CSe₃Ta₃, v(C)⁰ center in a sheet, 28-atom host supercell; r²SCAN; work function: 4.9 eV
BiSbSeTe₂, sheet; r2SCAN+rVV10 (remark: doubtful); ionization potential: 5.3 eV
MgB4 in Pnma, Cu substituting for B (6-fold site), 1 in 32; r²SCAN; substitution energy: 2.9 eV
In₈NiSc₂ in #123, Bᵢ⁰ center, 33-atom host supercell; r²SCAN; density of states within about 0.4 eV of the Fermi level: 0.379 states/eV per atom
O₆PbRuTe in #149; GGA-PBEsol; bulk modulus: 100 GPa
Au₃Sr in #166; PET-OMat-S (machine-learned potential) (remark: without LO-TO splitting); top optical phonon: 128 cm⁻¹
BiSbSc₂ in #57, (010)-oriented surface, 7.2 Å thick; r2SCAN+SOC; ionization potential: 4.6 eV
Ag2GaBS4 in I-4, (100) surface, 13.7 Å film; r²SCAN; ionization potential: 5.9 eV
Mo₂Ta₃W₃ in #2, Mo(Ta)⁰ center (next to 2 Mo and 6 W), 32-atom host supercell; optB88-vdW; density of states within about 0.4 eV of the Fermi level: 0.493 states/eV per atom
C₂CuGaNb₄ in #187, (11-20)-oriented surface, 4.7 Å thick; GGA-PBEsol; mean distance to the nearest neighbour: 2.243 Å; distance between the film's outermost nuclei: 3.369 Å; shortest distance between two atoms: 2.072 Å
NbS₈SnTi₂ in #5, Zr(Ti) center (site 1 of 2), on 1 of 8 sublattice sites; r²SCAN; density of states within about 0.4 eV of the Fermi level: 0.320 states/eV per atom
Nb₂Pt₃ in #71, (001)-oriented surface, 21.2 Å thick; HSE06; density of states within about 0.2 eV of the Fermi level: 0.681 states/eV per atom
BiCl₆Y in #5, S(Cl) center (site 2 of 3), on 1 of 24 sublattice sites; r2SCAN+D3(BJ); lattice constant a: 6.906 Å; lattice constant b: 12.01 Å; lattice constant c: 6.356 Å; mean distance from the doped site to its 2 nearest neighbours: 2.739 Å; change in volume per atom: -0.474 %
CaClInO₂ in #12; GGA-PBEsol; mean electron mass: 0.40 electron masses
Ag₄AlCu₃ in #160, (11-20)-oriented surface, 5.6 Å thick; SG4 (remark: doubtful: it includes the strain energy of another functional's geometry); surface energy: 1.3 J/m²
CrB4 in Pnnm; r²SCAN; density of states within about 0.4 eV of the Fermi level: 0.108 states/eV per atom; shear modulus (Hill average): 280.7 GPa; Young's modulus (Hill average): 632.1 GPa; Poisson's ratio (Hill average): 0.126; longitudinal speed of sound in a polycrystal: 12.30 km/s; transverse speed of sound in a polycrystal: 8.044 km/s